Calculated properties

MoSeTe (Cm) | vdW-DF (remark: doubtful) | electron effective mass m*: 0.59 m₀
In3B2AlSb6 (No. 3), silicon substituting for antimony (next to 1 B), 1 in 12 | PBEsol (remark: doubtful) | near-Fermi-level density of states (DOS, window half-width ≈ 0.4 eV): 0.181 states/eV per atom
SnGe4SiN8 (No. 12), antimony substituting for germanium (4-fold site), 1 in 8 | revTPSS (remark: doubtful: it includes the strain energy of another functional's geometry) | substitution energy E_sub: 2.03 eV
marcasite FeTe2(010) surface, 15.4 Å film | PBEsol | E_surf: 1.07 J/m2
BiInSe3 (No. 11), nanosheet, 1 layer | PBE+D3(BJ) | calculated minimum direct band gap: 0.653 eV
Mo2S3Se (No. 156), neutral interstitial oxygen, 24-atom cell, from the pure elements | revTPSS (remark: doubtful: it includes the strain energy of another functional's geometry) | E_f: 1.83 eV
ZnSiP2(11-20) surface (No. 156), 5.7 Å film | PET-OMat-S (machine-learned potential) | E_surf: 0.55 J/m2
NbW3S3Se4Te (No. 8) | GFN1-xTB (tight binding) | near-Fermi-level density of states (DOS, window half-width ≈ 0.4 eV): 0.432 states/eV per atom